DFT results

With HSE06, we obtain for an O vacancy with added H near the interface of orthorhombic Hf0.5Zr0.5O2(100) on amorphous SiO2 (0.3 Å into the orthorhombic Hf0.5Zr0.5O2 from interface 1) (remark: one site in one model; shallow levels aren't counted; the passivant doesn't stay bonded at the defect; includes a wider rearrangement of the stack; its depth differs with its charge) a stable charge with the Fermi level at the VBM of orthorhombic Hf0.5Zr0.5O2 of 3 e and a stable charge with the Fermi level at the CBM of orthorhombic Hf0.5Zr0.5O2 of -1 e.